1. the reaction H2O* → OH* + H* on Ru(0001) precovered with 1.3 dmbd per nm², 1.59 nm² cell, dmbd: 2,3-dimethylbutadiene: harmonic transition-state theory on rev-vdW-DF2 (remark: this method missed its lab check on clean surfaces' barriers; any barrier to entering the layer is left out) log10 of the unblocked reaction probability per gas-surface encounter at 300 °C (no blocking by the layer) -2.3